aqueous Si(OSiH$_3$)F$_2$-OSiH$_3$ + NH$_2$O⁻ reaction (Si–O cleavage, SiO$_2$ cluster model), 3 added explicit waters, c(etchant) = 1 mol/L, along the associative path
functional: r2SCAN-D4/SMD//B3LYP-D4
remark: this method missed its lab check
Gibbs energy of the reactant complex relative to the separated reactants (25 °C): 22.8 kJ/mol
Gibbs energy of the first transition state relative to the separated reactants (Si-O forms and H transfer, 25 °C): 26.9 kJ/mol
Gibbs energy of the first intermediate relative to the separated reactants (adduct, 25 °C): -58.0 kJ/mol
Gibbs energy of the second transition state relative to the separated reactants (Si-O forms, 25 °C): -18.0 kJ/mol
Gibbs energy of the second intermediate relative to the separated reactants (adduct, 25 °C): -38.1 kJ/mol
Gibbs energy of the third transition state relative to the separated reactants (Si-O breaks, 25 °C): 3.7 kJ/mol

α-cristobalite SiO2(101) with 4.9 single silanols per nm², reaction O-GaEt2* → O-GaHEt* + CH2=CH2 (β-hydride elimination; following O-H* + GaEt3 → O-GaEt2* + C2H6; the grafted Ga is bonded to one O and one OH of the surface), 1.63 nm² cell
functional: transition-state theory on RPBE//r2SCAN+rVV10
remark: not checked against measurements
log10 of the rate constant of crossing the barrier in s⁻¹ (100 °C): -9.4
log10 of the rate constant of crossing the barrier in s⁻¹ (200 °C): -4.6
log10 of the rate constant of crossing the barrier in s⁻¹ (300 °C): -1.5
log10 of the rate constant of crossing the barrier in s⁻¹ (400 °C): 0.7

zinc-blende InP in F$\bar{4}$3m, Au substitutional on In (Au$_{In}$)
functional: DFT-HSE06
remark: this charge state isn't settled
distance from the Au atom to its nearest neighbour, P (charge +1): 2.41 Å
displacement of the Au atom from the lattice site (charge +1): 0.09 Å

the reaction Al(C2H5)3* + CuI* → Al(C2H5)3I* + Cu* on Al-terminated θ-CuAl2(001)
functional: optB88-vdW//rev-vdW-DF2
remark: the same calculation in rev-vdW-DF2 missed its lab check; the surface itself rearranges; further bonds break past the saddle
activation barrier from the separately adsorbed reactants: 0.48 eV

vacuum-separated HfO$_2$ (100) slab containing 5 cation planes and constructed from the non-centrosymmetric orthorhombic structure (space group Pca2_1), polar axis ∥ c, adsorbate-free
functional: r2SCAN+rVV10
remark: this method missed its lab check
change from the bulk in the spacing between cation layers 1 and 2 (counted from the surface, mean of both faces): 1.5 %
change from the bulk in the spacing between cation layers 2 and 3 (counted from the surface, mean of both faces): 1.1 %

a free-standing (101) film of 4 cation layers cut from anatase (I41/amd) TiO2, 2×1 cell, with 2 × (O added as a peroxide) on each face per 39 Å² cell
functional: r2SCAN+rVV10
remark: not checked against measurements; the k-mesh can miss a band edge
electron affinity (from the bulk band edge, mean of both faces): 5.13 eV

amorphous InGaZnO4, In atom (bonded to 5 O at 2.07 to 2.26 Å), defect-free, quenched sample 7
functional: HSE06 on r2SCAN geometries
remark: such values missed their lab check, which had only other elements; a learned potential made the glass
quadrupole coupling C_Q of ¹¹⁵In: -181 MHz

RhSi in Pnma, random distribution of Rh on the Si sublattice, defect-to-lattice-site ratio 3.0:100, corresponding to 6% of the silicon positions
functional: DFT-PBEsol
remark: a cell changed shape, which a film might not allow
root-mean-square displacement of the atoms from their lattice sites: 0.15 Å
largest principal strain against the perfect crystal at equal volume (in any cell, uncertain by up to 2 points): 3.0 %

Si(100)-(2×1), with one H on each dimer atom, band of the antisymmetric Mo-Cl stretch of Cl bonded to Mo (the higher in wavenumber of 2 such; one mode per cell) at the reacting site after the step Si-H* + MoCl5 → Si-MoCl4* + HCl, 1.2 nm² cell
functional: r2SCAN+rVV10
remark: not checked against measurements; this method's intensities are noisy on Si and Ge, and weak ones by twofold or more; the product may have lower forms
infrared intensity (per cell, field normal to the surface): 6.7 km/mol

InGaZnO$_4$ (space group R3m) doped with 3.1×10²¹ cm⁻³ Sc on 25% of the Zn sites, crystalline, Ga and Zn in distinct layers, ordered neutral dopants, lattice constants fixed at pristine r2SCAN values, SOC neglected
functional: HSE06 on r2SCAN geometries
remark: not checked against measurements
Fermi level above the conduction band edge (undoped host with as many electrons in rigid bands): 2.006 eV
density of states at the Fermi level (undoped host with as many electrons in rigid bands): 3.2e+21 per eV per cm³

gas-phase reaction ZnMe(iBu) → ZnHMe + Me2C=CH2
functional: transition-state theory on r2SCAN-D4//PBE0-D3(BJ)
remark: not checked against measurements
log10 of the high-pressure rate constant in s⁻¹ (200 °C): -4.9
log10 of the high-pressure rate constant in s⁻¹ (300 °C): -1.8
log10 of the high-pressure rate constant in s⁻¹ (400 °C): 0.5

gas-phase ion-pair formation e⁻ + CNMe → CH2NC⁺ + H⁻ + e⁻, parent molecule: methyl isocyanide
functional: B2GP-PLYP-D3(BJ)//ωB97X-D3(BJ)
remark: not checked against measurements
thermochemical threshold energy at 0 K: 12.87 eV

Gd-Ta co-doped Pbcn HfO$_2$ (3.12 cat.% Gd, 3.12 cat.% Ta), stress-free, Hf$_{30}$GdTaO$_{64}$ SQS supercell, one configuration
functional: DFT-PBEsol
remark: not checked against measurements; 4f levels left out
theoretical band gap (counting any defect levels): 4.3 eV

Co(CO)$_2$ adsorbed on the Co/Si-terminated CoSi(100) surface
functional: r2SCAN+rVV10//rev-vdW-DF2
remark: the same calculation in rev-vdW-DF2 missed its lab check; the slab's lower magnetic state isn't used
formation energy (against Co(s), CH4(g), H2O(g) and H2(g)): 2.95 eV

amorphous phase of In-Ga-Zn-O with 1:4:1 cation stoichiometry, O atom (of a hydroxyl; neighbours Ga at 1.96 Å (which has 5 O), In at 2.26 Å (6 O); H at 0.993 Å; 0.99 Å from the defect) at interstitial H (charge -1; as a hydroxyl; nearest metals Ga at 2.6 Å, In at 2.7 Å, In at 2.8 Å, In at 2.9 Å and Zn at 2.9 Å)
functional: HSE06 on r2SCAN geometries
remark: such values missed their lab check; a learned potential made the glass; metals trap two of the electrons, and in HSE06 such forms are almost never as stable as charge +1; includes a lasting rearrangement of the glass
quadrupole coupling C_Q of ¹⁷O: -4.63 MHz
field-gradient asymmetry η: 0.32

an adatom of Al on free-standing monolayer 1T-PtS2
functional: DFT-HSE06
remark: the same atoms are lower as another defect; such sites, shapes and spins missed their lab check
height of the Al atom above the sheet's outer atomic plane (charge +1): 1.91 Å
Bader charge of the Al atom (charge +1): 0.91 e
net spin moment (charge 0): 1 μB
distance from the Al atom to its nearest neighbour, S (charge 0): 2.19 Å
height of the Al atom above the sheet's outer atomic plane (charge 0): 0.33 Å
Bader charge of the Al atom (charge 0): 2.27 e

amorphous In-Ga-Zn oxide (In:Ga:Zn = 3:2:1), Ga atom (neighbours O at 1.80, 1.85 and 1.88 Å; nearest metal Ga at 2.73 Å; 1.9 Å from the defect) at an O vacancy (charge +1; the missing O was bonded to 2 In and 2 Ga; nearest metals Ga at 1.8 Å, Ga at 1.9 Å, In at 2.2 Å, In at 2.4 Å and Ga at 3.5 Å)
functional: DFT-r2SCAN
remark: a learned potential made the glass; this form is never the stable one in HSE06
net s spin on the atom (in its PAW sphere): 0.026 electrons
net p spin on the atom (in its PAW sphere): 0.060 electrons
net d spin on the atom (in its PAW sphere): 0.023 electrons

amorphous phase of In-Ga-Zn-O with 10:1:1 cation stoichiometry, O atom (bonded to 4 In; 2.65 Å from the defect) at an O vacancy holding one H (charge +1; as H on metal; the missing O was bonded to 3 In; nearest metals In at 1.9 Å, In at 2.2 Å, In at 2.8 Å, In at 3.3 Å and In at 3.6 Å)
functional: DFT-r2SCAN
remark: such values missed their lab check; a learned potential made the glass
quadrupole coupling C_Q of ¹⁷O: 2.35 MHz
field-gradient asymmetry η: 0.57

a stack of MoS2, MoS2 and WS2 (bottom to top) in AbA BaB AbA stacking, sites lettered from the bottom, anions in capitals, strained to a common lattice
functional: HSE06 on r2SCAN+rVV10 geometries
remark: not checked against measurements
theoretical band gap: 1.6 eV

bare W(110), reaction AcOH → C2H3O2* + H* (by C-H scission; AcOH = acetic acid), 1.13 nm² cell
functional: r2SCAN+rVV10
remark: this method missed its lab check on barriers
transition-state energy (relative to the separated reactants): -1.29 eV

amorphous phase of In-Ga-Zn-O with 5:1:3 cation stoichiometry, O atom (bonded to 4 In at 2.11 to 2.27 Å), defect-free quenched configuration #2
functional: HSE06 on r2SCAN geometries
remark: such values missed their lab check; a learned potential made the glass
quadrupole coupling C_Q of ¹⁷O: 0.85 MHz

initially uncovered monoclinic-phase ZrO$_2$ ($\bar{1}$11) facet following adsorption of 10.5 HF per square nanometre, surface area of 1.33 nm² per cell
functional: r2SCAN+rVV10
remark: a rebuilt layer, which a real surface needn't reach; from a provisional projection
mean ICOHP of the intact back bonds to Zr before the modification (lifted surface O bonded to 2 H of the added atoms): -4.32 eV
mean ICOHP of the intact back bonds to Zr after the modification (lifted surface O bonded to 2 H of the added atoms): -2.99 eV

aqueous Ti-O scission with NH$_3$ as the etching species (Ti(OH)$_3$-OTi(OH)$_3$ cluster for TiO$_2$), extra explicit waters: 3, etchant: 1 M, path: new group binds to the metal first
functional: ωB97M-V/SMD//B3LYP-D4
remark: this method missed its lab check; includes the metal's uptake of water; the metal may hold too few waters; forms with a further bridge, which can be much lower, were left out
Gibbs energy of the reactant complex relative to the separated reactants (25 °C): -9.0 kJ/mol
Gibbs energy of the first transition state relative to the separated reactants (Ti-N forms, 25 °C): 31.6 kJ/mol
Gibbs energy of the first intermediate relative to the separated reactants (with the bond whole and a new group other than water on the metal, 25 °C): 0.8 kJ/mol
Gibbs energy of the second transition state relative to the separated reactants (H transfer, 25 °C): 40.8 kJ/mol
Gibbs energy of the second intermediate relative to the separated reactants (with the bond whole and a new group other than water on the metal, 25 °C): 24.2 kJ/mol
Gibbs energy of the third transition state relative to the separated reactants (Ti-O breaks, 25 °C): 44.7 kJ/mol

gaseous BMe3(NH3), name: amminetrimethylboron
functional: ωB97M-V without VV10//ωB97X-D3(BJ)
dipole moment: 4.53 D

aqueous oxidation of the Si-Si bond of Si(SiH3)(NH2)(OH)-SiH3 (a cluster model of silicon with nitrogen) by H2O2, stepwise oxidative pathway, 1 M etchant, 3 added explicit waters
functional: ωB97M-V/SMD//B3LYP-D4
remark: this method missed its lab check
electronic energy of the reactant complex relative to the separated reactants: -31.7 kJ/mol
electronic energy of the first transition state relative to the separated reactants (Si-O forms and 4 H transfers): 10.2 kJ/mol
electronic energy of the intermediate relative to the separated reactants (adduct): -76.8 kJ/mol
electronic energy of the second transition state relative to the separated reactants (Si-O forms, Si-Si breaks, O-O breaks and H transfer): -12.8 kJ/mol
electronic energy of the product complex relative to the separated reactants: -615.1 kJ/mol

OSG (SiCOH) with one methyl group per Si atom (modeled as Si$_{22}$C$_{22}$O$_{33}$H$_{66}$), one H2 molecule, lowest-energy solute site in one amorphous cell, centred 2.39 Å from the nearest atom of the solute-free host, minimum solute–host separation r(H–H) = 2.47 Å
functional: rev-vdW-DF2 on r2SCAN+rVV10 geometries
remark: not checked against measurements; the glass is a bond-switching model
solution energy (from the free gas, negative if bound): -0.13 eV

Si dangling bond backed by two Si and one O near the SiO$_2$/Si$_{0.75}$Ge$_{0.25}$(001) interface, with the Si$_{0.75}$Ge$_{0.25}$ strained to Si, 0.7 Å into the Si0.75Ge0.25 from interface 2, total charge -1, reaction: Si-H + H in a bond of the channel → bare Si + H2
functional: DFT-r2SCAN
remark: one path at one site in one model; the bonds that change differ from those named; the products have a lower arrangement; the same calculation in HSE06 missed its lab check
reverse barrier: 0.14 eV
reaction energy (final less initial state): 0.81 eV

Mo(110) with one threefold-site O atom per two top-layer Mo atoms (2×1 periodicity), O atom (in C2H5O; bonded to C, and to 3 Mo of the surface) of reacted SiMe3(OEt) (split into C3H9Si (on O) and C2H5O (on Mo)), θ = 0.89 nm⁻²
functional: r2SCAN ΔSCF on r2SCAN+rVV10 geometries
remark: not checked against measurements; other products may be lower
core-level O 1s binding-energy shift (relative to O bonded to C and Si in gaseous SiMe3(OEt), after adding the adsorbate-free surface's work function): -0.32 eV
initial-state part of the O 1s shift (relative to O bonded to C and Si in gaseous SiMe3(OEt), after adding the adsorbate-free surface's work function): 3.03 eV
final-state (screening) part of the O 1s shift (relative to O bonded to C and Si in gaseous SiMe3(OEt), after adding the adsorbate-free surface's work function): -3.35 eV

clean Si(001)-2×1, with its top layer of Ge, reaction Te (adatom) + Ge (top layer) → Te (top layer) + Ge (adatom) (incorporation of an adatom), 2.36 nm² cell
functional: r2SCAN+rVV10
remark: includes a rearrangement of the surface
mean length of the Te atom's bonds to the host (in the top layer): 2.68 Å

amorphous phase of Nb$_2$O$_5$
functional: DD-PBE0 on r2SCAN+rVV10 cells
remark: a learned potential made the glass
theoretical gap with tail states: 4.53 eV

amorphous In-Ga-Zn oxide (In:Ga:Zn = 1:3:6), O atom (bonded to 3 Zn; 3.41 Å from the defect) at an O vacancy (charge 0; the missing O was bonded to 2 Ga and 2 Zn; nearest metals Ga at 1.4 Å, Ga at 1.6 Å, Zn at 2.1 Å, Zn at 2.5 Å and Zn at 3.3 Å)
functional: DFT-r2SCAN
remark: such values missed their lab check; a learned potential made the glass
quadrupole coupling C_Q of ¹⁷O: 4.38 MHz
field-gradient asymmetry η: 0.38

V_O near the interface of orthorhombic Hf$_{0.5}$Zr$_{0.5}$O$_2$ with its (100) face on amorphous SiO$_2$, d = 0.7 Å from interface 1 into the orthorhombic Hf$_{0.5}$Zr$_{0.5}$O$_2$ layer, nearest neighbours 1 Hf, 1 Zr
functional: DFT-r2SCAN
remark: one site in one model; the same calculation in HSE06 missed its lab check
effective correlation energy U (charge +1): 0.53 eV